Compound; Case; Functional; Remark; Result
AlN (wurtzite), Zn content 12.5% and Sn content 12.5% of cation sites; zero external stress, single Al36Zn6Sn6N48 SQS cell, concerted ferroelectric switching via layered hexagonal geometry; r²SCAN; not checked against measurements; "energy barrier for polarization reversal 281.4 meV per formula unit; energy difference between the reversed and initial states at fixed dopant positions -6.6 meV per formula unit; half of the polarisation reversal 2P_s along the c-axis 129.9 μC/cm2"
w-Zn0.67Mg0.33O with 4.17% Se on the anion sublattice; no applied stress, one quasirandom Zn32Mg16O46Se2 supercell, lowest-energy route found for polarity inversion of 48 f.u., path unconstrained; GGA-PBEsol; not checked against measurements; energy barrier for polarization reversal 51.5 meV per formula unit
polar orthorhombic (Pca21) Hf0.5Zr0.5O2 with Sc on 3.12% of the cation sites and F on 1.56% of the anion sites; zero external stress, single Zr16Hf15ScO63F SQS cell, concerted ferroelectric switching via tetragonal geometry; HSE06 on r2SCAN+rVV10 geometries; not checked against measurements; energy barrier for polarization reversal 60.9 meV per formula unit
polar orthorhombic (Pca21) HfO2 with Y on 3.12% of the cation sites and V on 3.12% of the cation sites; zero external stress, single Hf30YVO64 SQS cell, concerted ferroelectric switching via tetragonal geometry; HSE06 on r2SCAN+rVV10 geometries; "not checked against measurements; the tetragonal structure is distorted"; energy barrier for polarization reversal 47.3 meV per formula unit